Calculated properties

crystal	system	functional	length of the shortest adsorbate-to-surface S-Zr bond [Å]	shortest hydrogen bond donated by the adsorbate's S-H group, H···O distance [Å]	largest change in S–H bond distance upon adsorption [Å]
EtSH adsorbed on bare monoclinic ZrO2(-111)	molecular adsorption, coverage 0.75 nm⁻²	r²SCAN+rVV10	2.82	1.88	0.030